Simulation summary

The (10-11) surface of BaGa3 (P63/mmc) (14.5 Å film) was studied in WC, where its density of states within about 0.2 eV of the Fermi energy equals 0.624 states/eV per atom.
A (100) slab of orthorhombic ZrSbSe (Immm) (3.8 Å film) was studied in GGA-PBEsol, where its density of states within about 0.2 eV of the Fermi energy equals 0.211 states/eV per atom.
The (101) surface of CrRh2 (I4/mmm) (12.9 Å film) was studied in r2SCAN+rVV10, where its density of states within about 0.2 eV of the Fermi energy equals 1.012 states/eV per atom.
Within BLYP, tetragonal La4YCu5 (P4/mmm) is found to have a density of states within about 0.2 eV of the Fermi energy of 0.980 states/eV per atom.